rhombohedral Mg1 Sc3 Se8 Y3 (space group R-3m); LDA; D(E) averaged from about 0.4 eV below to about 0.4 eV above E_F: 0.318 states/eV per atom
cubic Au1 Cu4 La1 (space group F-43m); v2-sregTM; D(E) averaged from about 0.4 eV below to about 0.4 eV above E_F: 0.466 states/eV per atom
hexagonal N3 Ta2 W1 (space group P-6m2), V(W) (q = 0), 24-atom host supercell; r2SCAN; mean outward relaxation of the nearest neighbours around the defect: 0.052 Å; max. displacement of host atoms: 0.102 Å
triclinic H2 In1 O5 P1 (space group P-1); HSE06; theoretical energy band gap: 5.53 eV
tetragonal Hg2 O1 S1 (space group I-42d); r2SCAN; K_0: 75 GPa
rhombohedral ordered Cd0.6Zn0.4Se0.4Te0.6(11-20) surface (space group R3m), 4.4 Å thick film; PBEsol; valence band maximum below the vacuum level: 5.51 eV
RbEuS2 (space group R-3m), (11-20) surface, 8.3 Å film; HSE06; theoretical energy band gap: 1.19 eV
Br3 Li1 Sn1, V(Sn) (q = 0) in a sheet, 20-atom host supercell; TASK (remark: doubtful); E_vac − E_CBM: 4.89 eV
tetragonal Al1 Ga2 P3 (space group I-4m2); r2SCAN; low-frequency dielectric constant: 10.8
cubic Fe1 S1 Se1 (space group P213); HSE06; theoretical maximum bandgap in the neighbourhood of the Fermi energy: 1.903 eV; theoretical energy gap between occupied and unoccupied states: 1.903 eV
Mn3Co4Si (space group I4/mmm); vdW-DF2; D(E) averaged from about 0.4 eV below to about 0.4 eV above E_F: 0.616 states/eV per atom; spin polarization near the Fermi level: 69.36 %; largest on-site spin moment: 2.810 μB
tetragonal Cu2 Mo1 Pt3(101) surface (space group P4/mmm), 10.7 Å thick film; r²SCAN+SOC; electron work function: 5.05 eV
In4As3Sb (space group Pmm2), neutral In vacancy (next to 3 As and 1 Sb), 32-atom cell; r2SCAN; mean outward relaxation of the nearest neighbours around the defect: -0.353 Å; max. displacement of host atoms: 0.513 Å
monoclinic As1 I5 Pb4(100) surface (space group C2/m), 9.6 Å thick film; HSE06; mean nearest-neighbour (NN) spacing: 3.116 Å; geometric slab thickness excluding atomic radii: 6.465 Å; min. internuclear distance: 2.897 Å
Hf5In (space group P-62m), (10-10) surface, 18.8 Å film; MACE-MPA-0 (machine-learned potential); E_surf: 1.97 J m⁻²
hexagonal C2 Cr4 P1 Zn1 (space group P-6m2), Al(Zn), substituted fraction x = 1/4; HSE06 (remark: doubtful: it includes the strain energy of another functional's geometry); energy of substitution: -8.42 eV